Computed values

triclinic Pb$_{4}$AsTe$_{2}$Br (space group P$\bar{1}$, No. 2), P$\bar{1}$ atomic arrangement by DFT-PBE -> directionally averaged hole effective mass (harmonic mean) 0.155 m_0, total energy with respect to the C2/m-ordered phase 0.576 meV atom⁻¹